r²SCAN on HSE06 geometries gives the vacancy-P pair (V_Si–P_Si) in 4H-SiC (4H polytype, charge -2, spin 1/2, on the hexagonal site of Si and the quasi-cubic site of Si, about C1 symmetry) a net spin on all the C atoms of 0.97 electrons, a net spin on all the P atoms of 0.00 electrons and a net spin on all the Si atoms of 0.03 electrons.